Computed values

Na₂CN₂ (sodium carbodiimide) [C2/m], (100) surface, 14.2 Å film; hybrid DFT (HSE06); mean distance to the closest neighbouring atom 1.700 Å; separation of the film's two opposite outermost atomic planes 13.39 Å; shortest interatomic distance d_min 1.226 Å
SrAu₃Si₂ [C2/m], (100) surface, 21.9 Å film; rev-vdW-DF2; electronic DOS in a window of about ±0.2 eV centered on the Fermi energy 0.329 states/eV per atom
ZrPd6Au2 [C2/m], (100) surface, 12.6 Å film; hybrid DFT (HSE06); workfunction 4.78 eV
Ba2Ta2O7 [C2/m]; MACE-MPA-0 (machine-learned potential); formation energy from the elements -3.12 eV per atom
HfZr₂SnSe₈ [P3̄m1], neutral hafnium vacancy, 48-atom cell, from the pure elements; HSE06+D3(BJ) (remark: doubtful: it includes the strain energy of another functional's geometry); defect formation energy 7.11 eV
cadmium silicon diphosphide chalcopyrite; evGW@r2SCAN; computed band gap E_g 2.00 eV [measured: band gap = 2.2 eV (chalcopyrite, 298 K)]
SrMn₂F₆ [C2/m], gold-on-manganese substitution, 1 in 8; DFT-PBEsol (remark: not the ground state); total magnetization of the cell 34 μ_B; highest spin moment of any atom 4.227 μ_B
TaNb₅As₂P₄ [Cm], neutral oxygen in an interstitial position, 36-atom cell, from the pure elements; DFT-PBEsol; defect formation energy -1.58 eV
Ag₂ZrCl₆ [R3̄], (0001) surface, 5.8 Å film; DFT (r2SCAN); surface energy σ 0.04 J/m2
Ir₂RhGa₆ [P3̄m1], silicon-on-gallium substitution (next to 4 Ir), 1 in 24; DFT (r2SCAN); lattice constant a 4.150 Å; cell parameter along the c axis 10.11 Å; average distance from the dopant site to its 4 nearest neighbors 2.416 Å; atomic volume change ΔΩ/Ω_0 -0.414 %
SrAgIn2 [Cmcm]; hybrid DFT (HSE06); electronic DOS in a window of about ±0.4 eV centered on the Fermi energy 0.312 states/eV per atom
KRhF₆ [R3̄m], (112̄0) surface, 3.8 Å film; BLYP; workfunction 7.28 eV
HfRhAl [Pnma], zinc-on-aluminum substitution, 1 in 8; hybrid DFT (HSE06); ΔE_sub 0.79 eV
Cs₂SrMgBr₆ [Fm3̄m]; N12; direction-averaged optical dielectric constant 3.000; direction-averaged n(0) 1.732; refractive index difference n_e − n_o 0.000
TaNb7N5 [Amm2], neutral Nb vacancy (site 1 of 4), 26-atom cell, from the pure elements; r2SCAN+SOC (remark: doubtful: it includes the strain energy of another functional's geometry); defect formation energy 2.57 eV
In₆N₂P₃As [Cm], tellurium-on-arsenic substitution, 1 in 4; DFT (r2SCAN) (remark: doubtful); ΔE_sub 0.06 eV
BaZnIn₄ [Cmcm]; HSE12s; computed band gap E_g 0.00 eV
Zr₆TiBi₂ [P31m], neutral zirconium-on-bismuth antisite defect, 27-atom cell; DFT-PBEsol; electronic DOS in a window of about ±0.4 eV centered on the Fermi energy 0.925 states/eV per atom
BaPt₂As₂ [I4/mmm], (100) surface, 6.7 Å film; DFT-PBEsol (remark: doubtful); electronic DOS in a window of about ±0.2 eV centered on the Fermi energy 0.504 states/eV per atom
Zr₂Ta₂MoC₅ [Cm], niobium-on-tantalum substitution (site 1 of 2), 1 in 6; DFT (r2SCAN); lattice constant a 5.560 Å; unit-cell parameter b 3.211 Å; cell parameter along the c axis 13.20 Å; average distance from the dopant site to its 6 nearest neighbors 2.262 Å; atomic volume change ΔΩ/Ω_0 0.093 %
BaH₂O₇Br₂ [C2/c], neutral argon in an interstitial position, 24-atom cell; PBE0; computed largest E_g near the Fermi energy 6.606 eV; computed energy of the lowest unoccupied state relative to the highest occupied state 6.606 eV
LaCrAs₂ [R3̄m], (112̄0) surface, 8.0 Å film; DFT (r2SCAN); magnetization M 0.76 μ_B/atom
Hf5VC2N4 [P3m1], neutral N vacancy (site 4 of 4), 48-atom cell, from the pure elements; DFT (r2SCAN) (remark: doubtful); defect formation energy 2.07 eV
Co₂PtNi₂ [R3̄m], (101̄1) surface, 6.7 Å film; r2SCAN+rVV10; workfunction 4.90 eV
Sr₄TaTi₃O₁₂ [Im3̄m], neutral titanium vacancy, 40-atom cell; r2SCAN+rVV10; electronic DOS in a window of about ±0.4 eV centered on the Fermi energy 0.403 states/eV per atom
HfAgGe₂ [P4/nmm], aluminum-on-germanium substitution (next to 4 Ge and 4 Hf), 1 in 16; DFT (r2SCAN); electronic DOS in a window of about ±0.4 eV centered on the Fermi energy 0.386 states/eV per atom
BaCaZn, slab cut parallel to the (100) plane, about 14 Å thick (on the ordered crystal's own axes), with Sr for the outermost Ca; hybrid DFT (HSE06); electronic DOS in a window of about ±0.2 eV centered on the Fermi energy 0.806 states/eV per atom
Ge₁₀Si₅C [Pm], aluminum-on-germanium substitution (site 3 of 10), 1 in 20; DFT-PBEsol; electronic DOS in a window of about ±0.4 eV centered on the Fermi energy 0.132 states/eV per atom
TiPd₁₂Sn₃ [P4/mmm], neutral tin-on-palladium antisite defect (site 5 of 5), 32-atom cell; DFT-PBEsol; electronic DOS in a window of about ±0.4 eV centered on the Fermi energy 0.387 states/eV per atom
VPt₂Se₄Te₂ [C2/m]; PBEsol+DMFT; largest local d moment surviving at long times in the paramagnet 2.041 μ_B; instantaneous d-shell moment (maximum over sites) 2.492 μ_B
Zr2Ti2VN5 [R-3m], neutral V vacancy, 40-atom cell, from the pure elements; r2SCAN+D3(BJ) (remark: doubtful); defect formation energy 2.00 eV
TiVIn [I4mm]; hybrid DFT (HSE06); electronic DOS in a window of about ±0.4 eV centered on the Fermi energy 0.275 states/eV per atom; degree of spin polarisation around E_F -52.92 %; VRH shear modulus G 76.35 GPa; Hill-averaged Young's modulus 184.9 GPa; highest spin moment of any atom 2.196 μ_B; energy of mixing ΔE_mix (reference states: V₂In and Ti₂In, both in space group I4/mmm) -153.5 meV atom⁻¹